DFT results

Formula	Space group	Case	Theory	Remark	Result	observed
Rb2TeO2F4	I4/m, tetragonal	neutral V_F, vs. pure elements, 36 atoms/cell	DFT (r2SCAN)	-	E_f 4.06 eV	-
Nb2WMo	F-43m	neutral Nb-on-Mo antisite, 32-atom cell, from the pure elements	rMS-RPBEl	doubtful: it includes the strain energy of another functional's geometry	E_f 0.14 eV	-
ordered Mo0.5W0.5GeSi	Amm2, orthorhombic	-	N12	doubtful: it includes the strain energy of another functional's geometry	formation energy referenced to the Fmm2 phases of WGeSi and MoGeSi -2.442 meV per atom	-
SrSnO3	Imma, orthorhombic	C_O (3-fold site), 1 out of 18	DFT (r2SCAN)	-	theoretical widest DOS gap near the Fermi level EF 1.839 eV; theoretical energy gap between occupied and unoccupied states 1.839 eV	undoped SrSnO3 (orthorhombic, Pnma): optical gap 3.88 eV (powder, UV-Vis reflectance)
ordered Hf1.5Ti2.5CN2	P1, triclinic	-	DFT (r2SCAN)	-	average distance between Ti and its 4 nearest neighbours 2.146 Å	-
Y2Ge5	Pmmn, orthorhombic	(100) facet, 5.8 Å thick film	r2SCAN+rVV10	doubtful: it includes the strain energy of another functional's geometry	surface energy 1.28 J/m²	-
YNiF5	C2/c	(100) surface, 8.1 Å film	DFT (PBEsol)	not the ground state	theoretical bandgap 0.76 eV	-
YbZn2As2	P-3m1, trigonal	-	DFT (r2SCAN)	doubtful	theoretical bandgap 0.00 eV	-
ordered Sc7Hf0.5Ti0.5	Amm2, orthorhombic	-	DFT (r2SCAN)	-	a 10.26 Å; b-axis lattice constant 6.562 Å; lattice constant c 11.44 Å	-
BaGa2Ge2	I4/mmm, tetragonal	(100) facet, 17.8 Å thick film	HSE12s	-	electronic density of states near the Fermi level (within about 0.2 eV) 0.323 states/eV per atom	-
ordered Mg0.5Cd0.5Te0.5S0.5	Cm, monoclinic	-	DFT (r2SCAN)	-	ΔEf -0.97 eV/atom	-
CsFeMo2O8	P-3, trigonal	neutral Fe_Mo, vs. pure elements, 36 atoms/cell	hybrid DFT (HSE06)	not the ground state; doubtful: it includes the strain energy of another functional's geometry	E_f 6.50 eV	-
TiSi6C7	Imm2, orthorhombic	-	DFT (r2SCAN)	-	a 3.105 Å; b-axis lattice constant 21.96 Å; lattice constant c 4.400 Å	-
La3GaAl4O12	Cm, monoclinic	-	DFT (PBEsol)	-	ΘD (elastic) 464.6 K	-
Ca3Zn2As4	C2/m, monoclinic	In_Zn, 1 out of 8	DFT (r2SCAN)	-	electronic density of states near the Fermi level (within about 0.4 eV) 0.096 states/eV per atom	-
ordered Ga0.625Al0.375P0.625As0.375	P1, triclinic	neutral V_Ga (site 1 of 5), 32-atom supercell	DFT (r2SCAN)	doubtful: the moment doesn't fit the electron count, so bands are partly filled on this k-mesh	total spin magnetic moment of the cell 0.556 Bohr magnetons; maximum local spin moment 0.110 Bohr magnetons	-
Al5P2Sb3	Imm2	(100) surface, 8.3 Å film	DFT (PBEsol)	-	ionization potential 5.20 eV	-
AgGaTe2	R3m	-	rMS-RPBEl	doubtful: it includes the strain energy of another functional's geometry	ΔEf -0.19 eV/atom	AgGaTe2 (I-42d): formation enthalpy -119.6 kJ/mol (298 K, EMF)
Pt7Zn2	P-31m, trigonal	-	DFT (PBEsol)	-	ΔEf -0.28 eV/atom	-
GeSiCSn	Pmm2	-	r2SCAN+D3(BJ)	-	ΔEf 0.45 eV/atom	-
ordered In0.8Al0.2P0.8As0.2	I-4m2, tetragonal	(100) facet, 6.2 Å thick film	DFT (r2SCAN)	-	ionization potential 5.28 eV	-
TaWMo2	P4/mmm, tetragonal	neutral Ta_W, vs. pure elements, 32 atoms/cell	r2SCAN+D3(BJ)-ATM	-	E_f -0.35 eV	-
RbNa2NiO2	I4/mmm, tetragonal	(100) facet, 6.9 Å thick film	DFT (r2SCAN)	-	maximum local spin moment 0.869 Bohr magnetons	-
VIr2	I41/amd	(101) surface, 7.4 Å film	DFT (PBEsol)	-	workfunction 4.73 eV	-
BaIn4Ga3	P4/mmm, tetragonal	Rb_Ba, 1 out of 4	DFT (r2SCAN)	-	substitution energy E_sub 1.32 eV	-
Ag2P2O7	C2/m, monoclinic	-	DFT (PBEsol)	-	electronic density of states near the Fermi level (within about 0.4 eV) 0.305 states/eV per atom	-
BaRh2Ge2	I4/mmm, tetragonal	-	PBEsol+DMFT	-	largest screened d-shell local moment in the paramagnetic phase 0.019 Bohr magnetons; max. d-shell μ_inst 1.169 Bohr magnetons	-
CaGa4O7	C2/c, monoclinic	S_O (site 1 of 4), 1 out of 14	DD-r2SCANH	-	theoretical widest DOS gap near the Fermi level EF 4.780 eV; theoretical energy gap between occupied and unoccupied states 4.780 eV	-
BeZn2STe2	P6_3mc, hexagonal	(10-10) facet, 10.4 Å thick film	DFT (r2SCAN)	-	ionization potential 5.26 eV	-
Bi2Si2O7	C2/m, monoclinic	-	hybrid DFT (HSE06)	-	average distance between Bi and its 6 nearest neighbours 2.361 Å	-
YSeO3F	P21/c	(001) surface, 3.5 Å film	DFT (PBEsol)	-	EA 2.89 eV	-
W2SnS5Te	Cm, monoclinic	-	DFT (r2SCAN)	-	directionally averaged hole effective mass (harmonic mean) 0.530 mₑ	-